Calculated properties

Calculations on SnPd6Sr2As (R-3m) with r2SCAN yield a real permittivity ε′ at 633 nm of -0.23 and an imaginary part of the dielectric function at 633 nm of 17.